{"compound": "defect chalcopyrite ZnIn2Te4 (001)/tetragonal AlInP2 (001) [zincblende (100)] junction, fit 2", "method": "r²SCAN+rVV10", "ideal work of separation (W_sep) [J m⁻²]": 0.824, "minimum distance across the interface d_min [Å]": 2.54, "interface dipole [eV]": 0.0283}
{"compound": "hexagonal Hf (0001) contact on perovskite SrBiO3 (10-1)", "method": "r²SCAN+rVV10 with HSE06 band edges", "remark": "this method failed a lab check: a barrier's change between two metals on one substrate", "n-type SBH [eV]": -0.249, "p-type SBH [eV]": 1.34}
{"compound": "In0.3125Ga0.6875As/In0.8125Al0.1875As0.875Sb0.125 interface, strained to InP (001)", "method": "HSE06+SOC", "barrier height for electrons going from In0.3125Ga0.6875As to In0.8125Al0.1875As0.875Sb0.125 [eV]": 0.0422, "barrier height for holes going from In0.3125Ga0.6875As to In0.8125Al0.1875As0.875Sb0.125 [eV]": -0.106, "calculated Eg(In0.3125Ga0.6875As) [eV]": 0.589, "calculated Eg(In0.8125Al0.1875As0.875Sb0.125) [eV]": 0.525}
{"compound": "tetragonal BaCu2S2", "space_group": "I41/amd", "system": "(001) slab", "method": "DFT-r2SCAN", "E_vac − E_VBM [eV]": 4.16}
{"compound": "bcc Li (110)/α-Ti3AlC2 (0001) junction", "method": "r²SCAN+rVV10", "ideal work of separation (W_sep) [J m⁻²]": 2.01, "minimum distance across the interface d_min [Å]": 2.79, "work function difference (Li minus Ti3AlC2) [eV]": -1.58}
{"compound": "sulvanite-type Cu3TaTe4 (110) on a hexagonal WSe2 (0001) substrate", "method": "r²SCAN+rVV10 with HSE06 band edges", "barrier height for holes going from Cu3TaTe4 to WSe2 [eV]": 0.694, "barrier height for electrons going from WSe2 to Cu3TaTe4 [eV]": 0.912}
{"compound": "tetragonal Li3Au3Sn2", "space_group": "P-4m2", "method": "DFT-r2SCAN", "calculated band-gap energy [eV]": 0.00}
{"compound": "rock-salt InTe (110)/monoclinic Cu2SiSe3 (010) junction", "method": "r²SCAN+rVV10", "remark": "this method failed a lab check: work of separation", "ideal work of separation (W_sep) [J m⁻²]": 0.515}
{"compound": "Fm-3m PrH2(111) on R-3m SnSb2Te4(0001)", "method": "r²SCAN+rVV10 with HSE06 band edges", "remark": "this method failed a lab check: a barrier's change between two metals on one substrate; 4f levels left out", "n-type SBH [eV]": -0.245, "p-type SBH [eV]": 0.463}
{"compound": "orthorhombic BaZnOS (110) on a tetragonal Ba4As2O (110) substrate", "method": "r²SCAN+rVV10 with HSE06 band edges", "barrier height for holes going from BaZnOS to Ba4As2O [eV]": -1.34, "barrier height for electrons going from Ba4As2O to BaZnOS [eV]": 0.902}
{"compound": "orthorhombic CaTiO3 (001) on a tetragonal CuGaSe2 (110) substrate", "method": "r²SCAN+rVV10 with HSE06 band edges", "barrier height for holes going from CaTiO3 to CuGaSe2 [eV]": -3.14, "barrier height for electrons going from CuGaSe2 to CaTiO3 [eV]": -0.579}
{"compound": "Fm-3m Au(111) on Pnma Tl2BeF4(100)", "method": "r²SCAN+rVV10 with HSE06 band edges", "remark": "this method failed a lab check: a barrier's change between two metals on one substrate", "n-type SBH [eV]": 2.68, "p-type SBH [eV]": 2.38}
{"compound": "In0.5Al0.0625Ga0.4375As0.625P0.375/ZnSe interface, strained to Ge (110)", "method": "HSE06+SOC", "barrier height for holes going from In0.5Al0.0625Ga0.4375As0.625P0.375 to ZnSe [eV]": 0.924, "calculated Eg(In0.5Al0.0625Ga0.4375As0.625P0.375) [eV]": 1.27, "calculated Eg(ZnSe) [eV]": 2.32}
{"compound": "monolayer WSeTe stacked on monolayer ZrS2", "method": "r²SCAN+rVV10 with HSE06 band edges", "remark": "unreliable, as it has next to no gap; this method failed a lab check: barrier for holes", "barrier height for holes going from ZrS2 to WSeTe [eV]": -1.81}
{"compound": "cubic LaN (100)/trigonal CaSb2O6 (10-12) junction", "method": "r²SCAN+rVV10", "ideal work of separation (W_sep) [J m⁻²]": 1.40, "minimum distance across the interface d_min [Å]": 2.02, "interface dipole [eV]": -1.45}
{"compound": "Cu (001)/Al-terminated V2AlC (0001)", "method": "r²SCAN+rVV10", "separation work [J m⁻²]": 3.70, "work of adhesion (limited to the metal's work of cohesion) [J m⁻²]": 3.70, "wetting angle θ [degrees]": 33.7, "metal–substrate distance [Å]": 1.98}
{"compound": "Bi3Ru on amorphous SiO2", "method": "DFT-r2SCAN", "remark": "a learned potential made the glass", "effective metal work function [eV]": 4.09, "Φm of the separated electrode [eV]": 4.04, "rigid work of separation [J m⁻²]": 0.051}
{"compound": "trigonal ZrTe2 (0001) contact on tetragonal BaCu2O2 (100)", "method": "r²SCAN+rVV10 with HSE06 band edges", "remark": "this method failed a lab check: a barrier's change between two metals on one substrate", "n-type SBH [eV]": 1.77, "p-type SBH [eV]": 0.815}
{"compound": "Pnnm OsSb2(010) on R-3 CaPdF6(01-12)", "method": "r²SCAN+rVV10", "ideal work of separation (W_sep) [J m⁻²]": 1.70, "minimum distance across the interface d_min [Å]": 1.98, "interface dipole [eV]": -1.30}
{"compound": "cubic ErSb (100)/cubic RbH (100) junction, fit 2", "method": "r²SCAN+rVV10", "minimum distance across the interface d_min [Å]": 2.14, "interface dipole [eV]": 3.39}
{"compound": "cubic CoGa (110)/cubic GaN (110) junction", "method": "r²SCAN+rVV10", "minimum distance across the interface d_min [Å]": 1.97, "interface dipole [eV]": 0.139}
{"compound": "Zr solute in Cu", "method": "DFT-r2SCAN", "stacking fault energy of the pure metal [mJ/m²]": 51.1, "volume change per solute atom [Å^3]": 11.8}
{"compound": "La0.5Bi0.5Al0.5Sc0.5O3/KNbO3 on La0.5Bi0.5Al0.5Sc0.5O3(001)", "method": "a dielectric-dependent hybrid+SOC", "remark": "this method failed a lab check: barrier for electrons", "barrier height for electrons going from La0.5Bi0.5Al0.5Sc0.5O3 to KNbO3 [eV]": -1.73}
{"compound": "Cu (111)/MgGa2O4 (001)", "method": "r²SCAN+rVV10", "remark": "this method failed a lab check: a work of adhesion's change between two substrates", "separation work [J m⁻²]": 0.820, "work of adhesion (limited to the metal's work of cohesion) [J m⁻²]": 0.820, "wetting angle θ [degrees]": 124}
{"compound": "cubic PtP2 (110)/tetragonal SnO2 (100) junction", "method": "r²SCAN+rVV10", "ideal work of separation (W_sep) [J m⁻²]": 1.60, "minimum distance across the interface d_min [Å]": 1.57, "interface dipole [eV]": -1.28}
{"compound": "tetragonal SnO2 (110)/monoclinic CuNbO3 (110) junction", "method": "r²SCAN+rVV10", "ideal work of separation (W_sep) [J m⁻²]": 1.75, "minimum distance across the interface d_min [Å]": 2.07}
{"compound": "Sc4Pb2O", "space_group": "I4/mmm", "method": "DFT-PBEsol", "remark": "the magnetic order is undecided", "net magnetization [μB per atom]": 0.07}
{"compound": "CrB-type NiB (010) contact on monoclinic AlGa3N4 (010) [wurtzite (11-20)]", "method": "r²SCAN+rVV10 with HSE06 band edges", "remark": "this method failed a lab check: a barrier's change between two metals on one substrate", "n-type SBH [eV]": 1.77, "p-type SBH [eV]": 1.96}
{"compound": "P63/mmc C(0001) on R-3 CaPtF6(01-12)", "method": "r²SCAN+rVV10", "remark": "this method failed a lab check: work of separation", "ideal work of separation (W_sep) [J m⁻²]": 0.195}
{"compound": "interface between Ru and InGaP2 (001)", "method": "r²SCAN with HSE06 band edges", "remark": "this method failed a lab check: a barrier's change between two contacts on one III–V crystal; this method failed a lab check: a barrier's change between two nitrides or other such compounds on Si or Ge", "n-type SBH [eV]": 0.933, "p-type SBH [eV]": 0.800}
{"compound": "monoclinic MoO2 (010)/PbFCl-type LaSF (001) junction", "method": "r²SCAN+rVV10", "minimum distance across the interface d_min [Å]": 2.22, "interface dipole [eV]": 1.26}
{"compound": "Rh (001)/polar orthorhombic hafnia-type HfO2 (110)", "method": "r²SCAN+rVV10", "metal–substrate distance [Å]": 2.01}